Task: estimate the PET-OMAD-S (machine-learned potential) result for trigonal Mo3Ta2NbC6 (space group P-3m1, #164).
Answer: cell volume per atom 10.6 Å³/atom

Task: estimate the r2SCAN+SOC result for orthorhombic Ti2AuB2 (space group Cmmm, #65).
Answer: cell volume per atom 11.7 Å³/atom